Q: What does HISS give for VNiIrPt in Pmmm (remark: doubtful)?
A: The cell volume per atom is 14 Å^3/atom.

Q: What does HSE give for CdBeSSe in P3m1?
A: The calculated minimum direct energy gap is 2.741 eV.

Task: estimate the mBJ result for Li6S2Se in I4/mmm (remark: doubtful).
Answer: directional harmonic mean hole mass ⟨1/m_h*⟩⁻¹ 0.909 m_e

Q: What does r²SCAN give for Cd4HgS5 in R3m?
A: The calculated minimum direct energy gap is 0.942 eV.

Q: What does r²SCAN give for PbCd3S4 in Cm (+3% biaxial strain in the (100) plane, other dimensions held) (remark: without LO-TO splitting)?
A: The maximum zone-center phonon frequency (no LO-TO splitting) is 289 1/cm.

Q: What does SevenNet-l3i5 (machine-learned potential) give for Zr4Ag4AlGa3 in Imm2?
A: The Debye temperature from elastic wave velocities is 274.3 K.

Task: estimate the PET-OMat-S (machine-learned potential) result for FeCo2Pb in Fm-3m.
Answer: cell volume per atom 14 Å^3/atom

Q: What does GGA-PBEsol give for SnGeO4 in Cmmm?
A: The cell volume per atom is 11 Å^3/atom.

Task: estimate the rMS-RPBEl result for TiTaMoIr in F-43m.
Answer: calculated electronic band gap 0.0 eV

Q: What does PET-OMAD-S (machine-learned potential) give for Cu2TeS in Cmc21 (on the lattice of Ag2TeS) (remark: doubtful: a control may not isolate what it is meant to, or may not be quite as described; without LO-TO splitting)?
A: The maximum zone-center phonon frequency (no LO-TO splitting) is 290 1/cm.

Task: estimate the r²SCAN+rVV10 result for CaTlSeI in R3m (remark: without LO-TO splitting).
Answer: maximum zone-center phonon frequency (no LO-TO splitting) 212 1/cm

Task: estimate the MACE-MPA-0 (machine-learned potential) result for Cu2Au in Cmcm.
Answer: E_form 0.0 eV atom⁻¹